Computed values

## K2PdTe2 [Immm], (100) surface, 8.0 Å film
HISS results
work function: 3.26 eV

## AuCuIn4 [P4/mmm], (101) surface, 7.4 Å film
WC results
work function: 3.89 eV

## Ag4 Au1 Pd1 [C2/m], (010)-oriented surface, 8.1 Å film
r2SCAN meta-GGA results
work function: 4.41 eV

## In2AlN2P [Imm2], (010) surface, 7.5 Å film
DFT (PBEsol) results
work function: 4.12 eV

## Mo8 Nb1 W2 [C2/m], (110)-oriented surface, 8.3 Å film
vdW-DF2 results
work function: 4.46 eV

## Au2 Ga2 La1 Zn1 [P-3m1], (11-20)-oriented surface, 8.7 Å film
DFT (PBEsol) results
work function: 4.05 eV

## VNiGe [P21/m], (100) surface, 10.9 Å film
r2SCAN meta-GGA results
work function: 4.31 eV

## Sc4Ru2PdGa [R-3m], (11-20) surface, 9.1 Å film
HSE06 hybrid DFT results
work function: 3.75 eV

## Cr2GaC [R-3m], (11-20) surface, 5.7 Å film
HSE12 results
remark: doubtful
work function: 4.12 eV

## Ga1 La2 Rh1 [P2₁/m], (010)-oriented surface, 7.8 Å film
r2SCAN meta-GGA results
work function: 2.85 eV

## Ge1 Mn1 Ta1 [P-62m], (10-10)-oriented surface, 16.7 Å film
r2SCAN meta-GGA results
remark: doubtful
work function: 4.22 eV

## Ir1 Ti1, (010)-oriented slab, about 8 Å thick ({110} on the underlying tetragonal axes), with Pt for the outermost Ir
r2SCAN meta-GGA results
work function: 4.24 eV

## Mg1 Rh1 Y1 [Pnma], (010)-oriented surface, 8.1 Å film
optB88-vdW results
work function: 3.48 eV

## Cu2 Ti3 [I4/mmm], (110)-oriented surface, 8.7 Å film
HSEsol results
work function: 4.41 eV

## Cu1 Ti1 Zr1 [P4/nmm], (100)-oriented surface, 4.6 Å film
DFT (PBEsol) results
work function: 3.69 eV

## Fe1 Ga1 Pt3 [C2/c], (001)-oriented surface, 8.7 Å film
DFT (PBEsol) results
work function: 5.14 eV

## antimony trisulfide, neutral S on the Sb site (site 2 of 2) in a sheet, 30-atom cell
DFT-LDA results
remark: doubtful
work function: 4.59 eV

## Bi1 In3 Te4 [I4/mmm], (100)-oriented surface, 9.4 Å film
DFT-LDA results
work function: 4.67 eV

## Co1 Si2 Ta1 Zr1 [I-4m2], (100)-oriented surface, 5.7 Å film
r2SCAN meta-GGA results
remark: doubtful
work function: 4.19 eV

## Ga1 Ni1 Yb1 [Pnma], (001)-oriented surface, 7.3 Å film
r2SCAN meta-GGA results
work function: 2.70 eV

## Nb4AlC2P [P-6m2], (11-20) surface, 4.8 Å film
DFT-LDA results
work function: 3.88 eV

## Au2 Hf1 Zn1, (110)-oriented slab, about 9 Å thick, with Zr for the outermost Hf
DFT (PBEsol) results
work function: 4.55 eV

## Cr1 Mo1 W1 [P4/nmm], (100)-oriented surface, 9.1 Å film
mBEEF results
work function: 3.97 eV

## Fe5 Sn1 [P-3m1], (10-10)-oriented surface, 7.1 Å film
HISS results
work function: 3.76 eV